Calculated properties

ωB97M-V//ωB97X-D3(BJ) predicts that gaseous MnOF (name: fluorooxomanganese) has a weight of O-centered 2p orbitals in the relaxed anion's excess-electron orbital of 82 %, a weight of Mn-centered 3d orbitals in the relaxed anion's excess-electron orbital of 11 %, a proportion of the added electron's orbital lying outside the occupied shells of the free atoms at the optimized anion geometry of 7 % and an rms radius of the added electron's orbital at the anion equilibrium geometry of 1.3 Å.
ωB97M-V//ωB97X-D3(BJ) gives gaseous CHF2O (name: difluoromethoxy radical) a weight of O-centered 2p orbitals in the relaxed anion's excess-electron orbital of 74 %, a weight of H-centered 1s orbitals in the relaxed anion's excess-electron orbital of 12 %, a weight of F-centered 2p orbitals in the relaxed anion's excess-electron orbital of 10 % and an rms radius of the added electron's orbital at the anion equilibrium geometry of 1.3 Å.
ωB97M-V//ωB97X-D3(BJ) gives gaseous SiO(OH) (name: hydroxooxosilicon) a weight of O-centered 2p orbitals in the relaxed anion's excess-electron orbital of 40 %, a weight of Si-centered 3s orbitals in the relaxed anion's excess-electron orbital of 30 %, a weight of Si-centered 3p orbitals in the relaxed anion's excess-electron orbital of 18 %, a proportion of the added electron's orbital lying outside the occupied shells of the free atoms at the optimized anion geometry of 7 % and an rms radius of the added electron's orbital at the anion equilibrium geometry of 1.8 Å.
ωB97M-V//ωB97X-D3(BJ) predicts that gaseous TeO2F (name: fluorodioxotellurium) has a weight of O-centered 2p orbitals in the relaxed anion's excess-electron orbital of 75 %, a weight of Te-centered 5s orbitals in the relaxed anion's excess-electron orbital of 9 %, a weight of Te-centered 5p orbitals in the relaxed anion's excess-electron orbital of 8 %, a proportion of the added electron's orbital lying outside the occupied shells of the free atoms at the optimized anion geometry of 5 % and an rms radius of the added electron's orbital at the anion equilibrium geometry of 1.8 Å.
ωB97M-V//ωB97X-D3(BJ) gives gaseous SO2(OH) (name: hydroxodioxosulfur) a weight of O-centered 2p orbitals in the relaxed anion's excess-electron orbital of 63 %, a weight of S-centered 3p orbitals in the relaxed anion's excess-electron orbital of 16 %, a weight of S-centered 3s orbitals in the relaxed anion's excess-electron orbital of 12 %, a proportion of the added electron's orbital lying outside the occupied shells of the free atoms at the optimized anion geometry of 6 % and an rms radius of the added electron's orbital at the anion equilibrium geometry of 1.6 Å.
ωB97M-V//ωB97X-D3(BJ) predicts that gaseous SbO2F (name: fluorodioxoantimony) has a weight of O-centered 2p orbitals in the relaxed anion's excess-electron orbital of 68 %, a weight of Sb-centered 5s orbitals in the relaxed anion's excess-electron orbital of 14 %, a weight of Sb-centered 5p orbitals in the relaxed anion's excess-electron orbital of 10 %, a proportion of the added electron's orbital lying outside the occupied shells of the free atoms at the optimized anion geometry of 4 % and an rms radius of the added electron's orbital at the anion equilibrium geometry of 1.7 Å.
ωB97M-V//ωB97X-D3(BJ) gives gaseous AsOCl2 (name: dichlorooxoarsenic) a weight of O-centered 2p orbitals in the relaxed anion's excess-electron orbital of 47 %, a weight of Cl-centered 3p orbitals in the relaxed anion's excess-electron orbital of 29 %, a weight of As-centered 4s orbitals in the relaxed anion's excess-electron orbital of 12 %, a weight of As-centered 4p orbitals in the relaxed anion's excess-electron orbital of 10 % and an rms radius of the added electron's orbital at the anion equilibrium geometry of 2.0 Å.
ωB97M-V//ωB97X-D3(BJ) predicts that gaseous SbO2 (name: antimony dioxide) has a weight of O-centered 2p orbitals in the relaxed anion's excess-electron orbital of 76 %, a weight of Sb-centered 5s orbitals in the relaxed anion's excess-electron orbital of 11 %, a weight of Sb-centered 5p orbitals in the relaxed anion's excess-electron orbital of 8 %, a proportion of the added electron's orbital lying outside the occupied shells of the free atoms at the optimized anion geometry of 5 % and an rms radius of the added electron's orbital at the anion equilibrium geometry of 1.9 Å.
ωB97M-V//ωB97X-D3(BJ) predicts that gaseous IrO2(OH)2 (name: dihydroxodioxoiridium) has a weight of O-centered 2p orbitals in the relaxed anion's excess-electron orbital of 91 %, a weight of Ir-centered 5d orbitals in the relaxed anion's excess-electron orbital of 7 % and an rms radius of the added electron's orbital at the anion equilibrium geometry of 1.9 Å.